Simulation summary

crystal, symmetry, case, observed, method, remark, result
La5CSe4, "I4, #79", -, -, rev-vdW-DF2, -, density of states within about 0.4 eV of the Fermi level 0.433 states/eV per atom
zinc-blende ZnS, "F-43m, #216", "Mg-on-Zn substitution, 1 of 16 replaced", "undoped ZnS (β, F-43m): band gap = 3.66 eV", r²SCAN, -, computed widest gap near the Fermi level 2.767 eV; computed gap between filled and empty levels 2.767 eV
1T-TaS2, P-3m1, "Cr substituting for Ta, 1 in 9", -, r²SCAN-L, doubtful: it includes the strain energy of another functional's geometry, substitution energy 0.63 eV
WCo3, -, "(100) film, about 8 Å thick ({0001} on the underlying hexagonal axes)", -, PBEsol+DMFT, -, largest lasting moment of a d shell in the paramagnet 0.532 μB; largest instantaneous moment of a d shell 1.533 μB; mass enhancement of the quasiparticles 1.678
Ti2FeIr, "P4/mmm, #123", -, -, GGA-PBEsol, -, density of states within about 0.2 eV of the Fermi level 0.696 states/eV per atom; mean Fermi velocity 3.283 10⁵ m/s; spin polarisation near the Fermi level 43.08 %; shear modulus (Hill average) 84.34 GPa; Young's modulus (Hill average) 224.0 GPa; elastic constant C11 345.7 GPa
Ba2SnBiO6, Fm-3m, "Fe substituting for Bi, 1 in 4", -, GGA-PBEsol, doubtful, substitution energy 0.09 eV
Pb2SnSTe2, "P-3m1, #164", -, -, r²SCAN, -, volume 31.1 Å³ per atom
Br2ICl, C2/m, -, -, r²SCAN+D3(BJ), -, energy of formation -0.32 eV per atom